Compound  Case  Functional  Bader charge of one O atom 5.6 Å from the defect center [e]
monoclinic HfO$_2$  pair made of a N atom occupying an O lattice site and a Ba atom occupying a Hf lattice site, charge +3, on the O site with 3 Hf at 2.04 to 2.14 Å  r2SCAN  -1.31